First-principles data

sapphire (Al2O3), Ca dopant on an Al site neighboring a Ga dopant on an Al site, charge 0, spin 1/2, about C1 symmetry, nucleus: Al with 6 O at 1.85 to 1.97 Å, 1.87 Å from the atom with the most spin; DD-PBE0 on HSE06 geometries (remark: the isotropic part lacks core polarization); ²⁷Al Fermi contact coupling A_iso: -14.9 MHz; ²⁷Al dipolar hyperfine coupling b (A_∥ = a_iso + 2b): 0.83 MHz
wurtzite AlN in No. 186, Mo dopant on an Al site, charge -1, spin 2, about C1 symmetry, nucleus: Al with 4 N at 1.86 to 1.91 Å, 3.17 Å from the atom with the most spin; r²SCAN on HSE06 geometries (remark: the isotropic part lacks core polarization); ²⁷Al Fermi contact coupling A_iso: 7.21 MHz; ²⁷Al dipolar hyperfine coupling b (A_∥ = a_iso + 2b): 0.51 MHz